| compound | space group | functional | result |
|---|---|---|---|
| LaNiRhSnSb | P4/nmm | DFT-r2SCAN | unscreened Drude plasma energy 3.45 eV; smallest principal value of unscreened ħω_p 3.01 eV; lowest volume plasmon energy Ep 13.95 eV; −ε1/ε2 at 633 nm 0.11; absorptance averaged over the solar spectrum in the opaque limit 45 %; visible light transmittance of a 10 nm film 29 % |
| Sm-type Dy | - | DFT-r2SCAN | σ_abs/V for a small spherical nanoparticle in water at λ = 400–700 nm 17 μm²/μm³; σ_abs/V for a small spherical nanoparticle in water at λ = 700–1350 nm 5.1 μm²/μm³ |